compound	system	functional	remark	lower bound on the base-10 logarithm of the uptake rate on Ru(0001) relative to SiO2 at 150 °C	upper limit of the common logarithm of the uptake rate on Ru(0001) divided by that on SiO2, 150 °C
bare Ru(0001) as against amorphous SiO2 with 4.1 × 10¹⁴ OH/cm²	initial uptake of bis(acetylacetonato)dicarbonylruthenium after the inhibitor aniline (100 Pa; a full layer wherever it stays), at 10 Pa precursor	transition-state theory on r2SCAN+rVV10 (no better than guessing on published processes)	this method missed its lab check on sticking probabilities; first steps on ideal surfaces, not a film's selectivity; one patch of a glass that a learned potential made; the limits are for a further step that takes 1 s or no time; the slab has a lower form; this approach missed its lab check on selectivity; uptake on Ru(0001) may be too high; uptake on SiO2 is rough	5.9	11.0